Calculated properties

crystal & space group & case & theory & remark & result \\
\hline
tetragonal Co1 Si2 Ta5 & #115 & at the lattice parameters of V$_5$CoSi$_2$ & LAK & - & density of states within about 0.2 eV of the Fermi level 0.432 states/eV per atom \\
monoclinic Pt1 Ta2 Te6 & #12 & - & rev-vdW-DF2 & - & density of states within about 0.2 eV of the Fermi level 0.502 states/eV per atom \\
tetragonal Ca1 Fe1 Ni1 Si2 & #119 & - & GGA-PBEsol & doubtful: the average over energy may be far from the value at the Fermi level itself, and can even change the other way & density of states within about 0.2 eV of the Fermi level 0.485 states/eV per atom \\
rhombohedral Li1 Ru2 Sc4 & #166 & - & WC & - & density of states within about 0.2 eV of the Fermi level 0.691 states/eV per atom \\
TiCo2RuSi5 & P3m1 & - & MS-PBEl & - & density of states within about 0.2 eV of the Fermi level 0.422 states/eV per atom \\
LaNiO2 & P4/mmm & at 10 GPa & HSE06 hybrid DFT & - & density of states within about 0.2 eV of the Fermi level 0.073 states/eV per atom; spin polarisation near the Fermi level 75.15 %; largest spin moment on one atom 0.994 μB \\
tetragonal Ag1 Au4 Sn3 Sr2 & #115 & biaxial ε$_∥$ = +2%, (001) plane & DFT-LDA & - & density of states within about 0.2 eV of the Fermi level 0.363 states/eV per atom \\
tetragonal Co1 Ir6 Ru1 & #123 & at a pressure of 2.5 GPa & r2SCAN meta-GGA & - & density of states within about 0.2 eV of the Fermi level 1.075 states/eV per atom \\